HSE predicts that V_O+F near the SiO$_{2}$/Si$_{0.75}$Ge$_{0.25}$(001) interface, with the Si$_{0.75}$Ge$_{0.25}$ strained to Si (5.6 Å into the a-SiO$_{2}$ from interface 1) (remark: one site in one model; this method missed its lab check) has a transition level above valence band of Si0.75Ge0.25 (+1/0) of 0.78 eV and a transition level above valence band of Si0.75Ge0.25 (0/-1) of 0.90 eV.